DFT results

* Ti4Pt2B9 (P3m1, No. 156): r2SCAN mean atomic volume 9.5 Å^3/atom